First-principles data

a Si vacancy with added H near the interface of SiO2 on the polar faces of 4H-SiC, 3.2 Å into the 4H-SiC from interface 1, the Si face, (0001), of 4H-SiC against SiO2 by HSE (remark: one site in one model; a metastable level; the passivant doesn't stay bonded at the defect; the defect moves or rebonds away from this site; this method missed its lab check) → transition level above valence band of 4H-SiC (+3/+2) 0.50 eV